First-principles data

AgTaP2 (space group R-3m), at 10 GPa / DFT (PBEsol) (remark: doubtful: the k-mesh, or the interpolation on it, may be too coarse) / density of states within about 0.2 eV of the Fermi level: 0.337 states/eV per atom